DFT results

At the DFT (PBE) level, the (111) face of cubic Ag2O (Pn-3m) (8.3 Å film) shows an electron affinity of 4.63 eV.

According to DFT (r2SCAN), v(Se)^0 in a sheet of SnHf3Se2S6 (36-atom cell) has an electron affinity of 5.41 eV.

According to vdW-DF-cx, the (0001) face of low quartz (SiO2) (5.5 Å film) has an electron affinity of 4.89 eV. Experimentally, SiO2 (phase not stated) has an electron affinity of 0.9 eV.

According to PBE+D3(BJ), the (0001) face of trigonal Te (P3_121) (6.0 Å film) has an electron affinity of 4.89 eV. Measurements on Te (P3121) find an electron affinity of 4.6 eV.